Y8CTe3S3 (#166) by r2SCAN+rVV10 → mean Bader charge (Y) 1.60 e, mean Bader charge (C) -2.49 e, mean Bader charge (Te) -1.54 e, mean Bader charge (S) -1.89 e